Simulation summary

Q: What does DFT (r2SCAN) give for CrNb12O10 (chromium niobium oxide) [P4/mmm]?
A: The max. atomic moment is 3.06 μB, the volume magnetization μ0M is 0.00 T, the magnitude of the spin polarization at the Fermi level is 0.00 % and the energy change from FM to the most stable non-FM ordering is -7 meV per magnetic atom.

Q: What does DFT (r2SCAN) give for Co4Al3Ge (cobalt aluminum germanide) [Im-3m]?
A: The E_form is -0.4 eV/atom.

Q: What does DFT (r2SCAN) give for Mn2FeB2 (manganese iron boride) [P4/mbm]?
A: The mass density is 6.96 g/cm^3, the energy above the lowest-energy combination of other phases is 37 meV per atom, the energy of cohesion is 5.04 eV/atom and the DOS at EF is 0.52 per eV per atom.

Q: What does a learned potential, on a structure that the potential relaxed and DFT didn't give for CoTa2S6 [Pnnm]?
A: The mean atomic volume of the structure optimised with a machine-learned potential and not with DFT is 17.90 Å3/atom, the formation energy from a machine-learning potential on its own relaxed structure without DFT relaxation is -0.819 eV/atom and the energy relative to competing phases from a machine-learning potential, on a geometry optimized with the potential but not with DFT is 147 meV per atom.